Computed values

Ni₃AgCu₂Sn₂ in #115, Zn dopant on an Ag site, 1 out of 4 / r²SCAN / density of electronic states g(E) within roughly 0.4 eV on either side of the Fermi level: 0.489 states/eV per atom
TiBi in #198 / HSE12s / density of electronic states g(E) within roughly 0.4 eV on either side of the Fermi level: 0.484 states/eV per atom
FeCoSi in P-62m, neutral Fe vacancy, 27-atom cell / HSE06 / density of electronic states g(E) within roughly 0.4 eV on either side of the Fermi level: 0.228 states/eV per atom / DOS spin polarization near EF: -3.44 % / total spin magnetic moment of the cell: 29.06 μ_B / maximum local spin moment: 3.070 μ_B
Zr2Ta4C5Si in Pm, Nb substituting for Ta (6-fold site), 1 in 8 / LDA / density of electronic states g(E) within roughly 0.4 eV on either side of the Fermi level: 0.316 states/eV per atom
NiCu₂Al in #123, In dopant on an Al site, 1 out of 8 / HSE06 / density of electronic states g(E) within roughly 0.4 eV on either side of the Fermi level: 0.333 states/eV per atom
Sc₄InBiN₂ in #187, neutral vacancy on the In sublattice, cell size N_atoms = 32 / r2SCAN+SOC / density of electronic states g(E) within roughly 0.4 eV on either side of the Fermi level: 0.509 states/eV per atom
Zr₄MoIn₃ in #123, Ta dopant on a Zr site (13-fold site), 1 out of 16 / r2SCAN+SOC / density of electronic states g(E) within roughly 0.4 eV on either side of the Fermi level: 0.598 states/eV per atom
ordered Ni₂Ge₀.₅Si₀.₅ in #99, neutral vacancy on the Ni sublattice (5-fold site), cell size N_atoms = 24 / LDA / density of electronic states g(E) within roughly 0.4 eV on either side of the Fermi level: 0.323 states/eV per atom
NaCl-type InP, Ag dopant on an In site, 1 out of 16 / PBEsol / density of electronic states g(E) within roughly 0.4 eV on either side of the Fermi level: 0.466 states/eV per atom
TaNb₅C₃ in #146 / TM (remark: doubtful: the average over energy may be far from the value at the Fermi level itself, and can even change the other way) / density of electronic states g(E) within roughly 0.4 eV on either side of the Fermi level: 0.437 states/eV per atom
Hf₃Ta₂NbN₆ in #156 / HISS / density of electronic states g(E) within roughly 0.4 eV on either side of the Fermi level: 0.222 states/eV per atom
NbSi₂C₃ in #8, B dopant on a C site (next to 2 Nb and 2 Si), 1 out of 15 / TM / density of electronic states g(E) within roughly 0.4 eV on either side of the Fermi level: 0.286 states/eV per atom
Ir₃Cu in #12, neutral vacancy on the Ir sublattice (next to 4 Cu and 8 Ir), cell size N_atoms = 36 / HSE06 / density of electronic states g(E) within roughly 0.4 eV on either side of the Fermi level: 0.603 states/eV per atom
Y₄CBiSb in #63 / mBEEF / density of electronic states g(E) within roughly 0.4 eV on either side of the Fermi level: 0.694 states/eV per atom
MgRh₂Bi₄ in #166, Pb dopant on a Mg site, 1 out of 4 / PBEsol / density of electronic states g(E) within roughly 0.4 eV on either side of the Fermi level: 0.503 states/eV per atom
TaWSSe3 in P-3m1 / r2SCAN+rVV10 / density of electronic states g(E) within roughly 0.4 eV on either side of the Fermi level: 0.322 states/eV per atom
Ga6N5As in Cm, neutral N vacancy (site 3 of 5), 24-atom cell / PBEsol / density of electronic states g(E) within roughly 0.4 eV on either side of the Fermi level: 0.149 states/eV per atom
LiMgWPd9 in I4/mmm / HISS / density of electronic states g(E) within roughly 0.4 eV on either side of the Fermi level: 0.383 states/eV per atom / ΔH_mix relative to Mg₂WPd₉ (P4/mmm) and Li₂WPd₉ (P4/mmm): 2.607 meV per atom
α-ThSi2-type LaGe₂ / r²SCAN / density of electronic states g(E) within roughly 0.4 eV on either side of the Fermi level: 0.430 states/eV per atom
TaGeTe4, sheet / HSE06 / density of electronic states g(E) within roughly 0.4 eV on either side of the Fermi level: 0.308 states/eV per atom
Hf₂Ru in #139 / r²SCAN / density of electronic states g(E) within roughly 0.4 eV on either side of the Fermi level: 0.927 states/eV per atom
SrSc₂FeO₆ in #148 / r2SCAN+rVV10 / density of electronic states g(E) within roughly 0.4 eV on either side of the Fermi level: 0.276 states/eV per atom / DOS spin polarization near EF: 99.74 % / maximum local spin moment: 3.425 μ_B
Sc2Cu2In in P4/mbm, Pt substituting for Cu, 1 in 12 / AM05 / density of electronic states g(E) within roughly 0.4 eV on either side of the Fermi level: 0.682 states/eV per atom
Sc₃Ru₂Ir in #164 / PBEsol / density of electronic states g(E) within roughly 0.4 eV on either side of the Fermi level: 0.648 states/eV per atom / polycrystalline shear modulus in the Voigt-Reuss-Hill approximation: 72.27 GPa / Hill Young's modulus EH: 189.4 GPa / C11: 258.1 GPa / C12: 116.8 GPa / C13: 124.5 GPa
Ta₃Pd₂ in #139 / HSE06 / density of electronic states g(E) within roughly 0.4 eV on either side of the Fermi level: 0.547 states/eV per atom
CsCl-type RhIn in #221 / HSE06 / density of electronic states g(E) within roughly 0.4 eV on either side of the Fermi level: 0.396 states/eV per atom
V₂Sn₃S₁₀ in #12 / r2SCAN+D3(BJ) / density of electronic states g(E) within roughly 0.4 eV on either side of the Fermi level: 0.271 states/eV per atom / DOS spin polarization near EF: 68.23 % / maximum local spin moment: 1.088 μ_B
MgLa₂Ir₃Ge₄ in #115, Cd dopant on a Mg site, 1 out of 4 / HSE06 / density of electronic states g(E) within roughly 0.4 eV on either side of the Fermi level: 0.448 states/eV per atom
Sr2ScPt4Zn3 in P-4m2, neutral Zn-on-Sc antisite, 40-atom cell / r2SCAN+SOC / density of electronic states g(E) within roughly 0.4 eV on either side of the Fermi level: 0.365 states/eV per atom
Nb₁₀Ga₆C in #162 / PBEsol / density of electronic states g(E) within roughly 0.4 eV on either side of the Fermi level: 0.578 states/eV per atom
SrCaNb₂O₆ in #121, Bi dopant on a Ca site, 1 out of 4 / HSEsol / density of electronic states g(E) within roughly 0.4 eV on either side of the Fermi level: 0.236 states/eV per atom
NiCu₂Al₄ in #139, neutral vacancy on the Cu sublattice, cell size N_atoms = 28 / r²SCAN / density of electronic states g(E) within roughly 0.4 eV on either side of the Fermi level: 0.251 states/eV per atom